Simulation summary

formula & case & method & remark & result \\
\hline
H-capped Si(111) (one H per first-layer Si) functionalized with 0.9 Cl per nm² by displacement of H & recoil ejection of SiCl from the surface, individual trajectory after a 9.622 eV surface-normal kick toward the vacuum on SiCl as a whole, linked to the slab by 3 Si–Si bonds, its Si located 2.09 Å below the uppermost atom, 1.15 nm² cell at 0 K & r²SCAN molecular dynamics & - & rise of the SiCl (at 9.68 fs) 0.51 Å; rise of the SiCl (at 20.16 fs) 1.02 Å; rise of the SiCl (at 33.89 fs) 1.56 Å; rise of the SiCl (at 49.26 fs) 2.05 Å; rise of the SiCl (at 69.06 fs) 2.54 Å; rise of the SiCl (at 93.26 fs) 3.01 Å \\
the gas-phase dissociative electron attachment e⁻ + SiF2(NHtBu) → SiF2 + NHtBu⁻ & - & r²SCAN-D4//ωB97X-D3(BJ) & not checked against measurements & thermochemical threshold energy at 0 K 1.86 eV \\